compound, system, functional, remark, result
"Si(100)(2×1) with 0.5 ML OH and 0.5 ML H paired on each dimer, with OH confined to one side of the row", "surface Si atom (bonded to H and 2 Si, and to Sn of the adsorbate; 1.6 Å below the adsorbate-free surface's top heavy atom) beside reacted SnCl4 (split into Cl3Sn (on Si) and Cl (on Si)), at a coverage of 0.85/nm²", r²SCAN+rVV10, "the surface is metastable, as it has a lower form; other products may be lower", silicon–hydrogen bond length 1.50 angstrom; length of the Si–Si bond 2.34 angstrom; Si–Sn bond length to the adsorbate 2.59 angstrom
clean GaAs(110), "Si atom (in Cl2HSi; bonded to H and 2 Cl, and to As of the surface) of reacted SiHCl3 (split into Cl2HSi (on As) and Cl (on Ga)), at a coverage of 0.74/nm²", r²SCAN+rVV10, other products may be lower, silicon–hydrogen bond length 1.48 angstrom; smallest bond length d(Si–Cl) 2.03 angstrom; longest Si–Cl bond length 2.07 angstrom; distance from adsorbate Si to the bonded surface As atom 2.32 angstrom; vertical distance above the highest heavy atom of the adsorbate-free surface 1.3 angstrom
bare Pt(111) surface, "Si atom (in SiH3; bonded to 3 H, and to Pt of the surface) of the adsorbed product of the step SiH4 → SiH3* + H*, at a coverage of 0.94/nm²", r²SCAN+rVV10, the program warned about the relaxation's electronic state; the product may have lower forms, silicon–hydrogen bond length 1.49 angstrom; distance from adsorbate Si to the bonded surface Pt atom 2.31 angstrom; vertical distance above the highest heavy atom of the adsorbate-free surface 2.4 angstrom
"hydroxyl-terminated monoclinic HfO2 (-111) (terminal OH: 2.3 nm⁻², bridging OH: 2.3 nm⁻², H2O: 2.3 nm⁻²)", "Si atom (in C4H13N2Si; bonded to H and 2 N, and to O of the surface) of the adsorbed product of the step O-H* + SiH(NMe2)3 → O-SiH(NMe2)2* + HNMe2, at a coverage of 0.76/nm²", r²SCAN+rVV10, the product may have lower forms, silicon–hydrogen bond length 1.48 angstrom; smallest bond length d(Si–N) 1.71 angstrom; longest Si–N bond length 1.80 angstrom; distance from adsorbate Si to the bonded surface O atom 1.61 angstrom; vertical distance above the highest heavy atom of the adsorbate-free surface 0.8 angstrom